DFT results

compound, case, theory, remark, "lg(kf/s⁻¹), ZPE-corrected, at 125 °C", "lg(kf/s⁻¹), ZPE-corrected, at 400 °C"
"unsaturated Ge bond with Ge_2Si back-bonds near the SiO2/Si0.25Ge0.75(001) interface, Si0.25Ge0.75 being strain-free", "0.5 Å into the Si0.25Ge0.75 from interface 2, total charge 0, reaction: Ge-H → H in one of that atom's back bonds", r²SCAN + transition-state theory with a kT/h prefactor, one path at one site in one model; the same calculation in HSE06 missed its lab check, -3.8, 3.2
near-interface O vacancy in Al2SiO5/GaN(0001), "0.8 Å into the amorphous Al2SiO5 from interface 1, the Ga face, (0001), of GaN against Al2SiO5, total charge +2, reaction: H in the O vacancy + H on a nearby anion → the vacancy + H2", HISS + transition-state theory with a kT/h prefactor, one path at one site in one model; the reactants have a lower arrangement; not checked against measurements, -5.1, 2.5